First-principles data

Hg3S2Te in P3m1, #156 | optB88-vdW | enthalpy of formation: -0.34 eV atom⁻¹